Formula; Case; Method; Remark; Core-level Zr 3d5/2 binding-energy shift (relative to the substrate's own line) [eV]
surface-hydroxylated m-ZrO2(-111) (4.5 OH_br/nm²); "surface Zr atom (bonded to 6 O, and to Cl of the adsorbate; 1.5 Å below the adsorbate-free surface's top heavy atom; one of 2 alike) beside intact adsorbed HfCp2Cl2, coverage 0.75 per nm²"; PBEsol ΔSCF on r²SCAN+rVV10 geometries; "its lab check passed, but had no case like this; partly dissociated, with a bond stretched by over 18%; at best metastable, as a reacted form is lower; a bond of the surface opens; less sure for a transition metal in a compound"; 0.09